compound & system & method & remark & In 1s binding energy shift without final-state effects, relative to the In average in the defect-free film [eV] & initial-state chemical shift of the In 1s XPS binding energy from the same atom's defect-free value [eV] \\
\hline
a-InGaZnO (In:Ga:Zn = 10:1:1) & In atom (bonded to 5 O; 3.95 Å from the defect) (the higher in shift of 2 such) at an O vacancy (charge +2; the missing O was bonded to 4 In; nearest metals In at 2.1 Å, In at 2.4 Å, In at 2.4 Å, In at 2.7 Å and In at 3.6 Å) & r²SCAN & not checked against measurements; a learned potential made the glass; without the cell's charged background, about 0.2 eV higher per unit of positive charge; with the core hole its sign may differ & 0.17 & 0.22 \\